Si(100)-(2×1):I with one I on each dimer atom, etch step (*Si)2(*SiI)SiI + I(g) → Si-I-Si, with the radical bridging the two atoms whose bond has parted (I• breaking the Si-Si back bond), 1.18 nm² cell; HSE06-D3(BJ)//r2SCAN+rVV10 (remark: not checked against measurements; includes the strain of a crowded layer; without the halogen atom's spin-orbit coupling); binding energy of the reactant on the surface before reaction (negative if bound) -0.55 eV
α-cristobalite SiO2(101) with 4.9 single silanols per nm², reaction O-ZnCl* + H → O-Zn* + HCl (ligand's removal by a hydrogen atom; following O-H* + ZnCl2 → O-ZnCl* + HCl; the grafted Zn is bonded to one O and one OH of the surface), 1.63 nm² cell; HSE06-D3(BJ)//r2SCAN+rVV10 (remark: not checked against measurements); pre-reaction adsorption energy, negative when bound -0.01 eV; reaction energy with both reactants and products at infinite separation 0.35 eV; energy change from separated reactants to products still adsorbed on the surface -0.22 eV; E_des (product) 0.56 eV
β-Si3N4(0001) with mixed NH2 (6.0 per nm²) and NH (6.0 per nm²) termination, reaction N-SiH(NMe2)2* + NH2 → N-SiH(NH2)(NMe2)* + NMe2 (ligand's substitution by a radical; following N-H* + SiH(NMe2)3 → N-SiH(NMe2)2* + HNMe2; the grafted Si is bonded to one NH of the surface), 1.50 nm² cell; r2SCAN+rVV10 (remark: not checked against measurements; an electron probably moves on adsorption; the surface has already gained unpaired spins); pre-reaction adsorption energy, negative when bound -0.64 eV
Ge(100)-(2×1), with one Cl on each dimer atom, etch step (*Ge)2GeCl2 + HF(g) → (*Ge)GeCl2F + *GeH (HF breaking the Ge-Ge back bond; once the site has reacted with 1 Cl2), 1.28 nm² cell; rev-vdW-DF2//r2SCAN+rVV10 (remark: not checked against measurements; includes the strain of a crowded layer); initial-state adsorption energy Ead (negative for binding) -0.29 eV; product energy relative to the separated reactants -0.51 eV